{"compound": "(100) TaMoN surface", "space_group": "P4/nmm", "system": "7.7-Å-thick slab", "method": "WC", "workfunction [eV]": 4.02}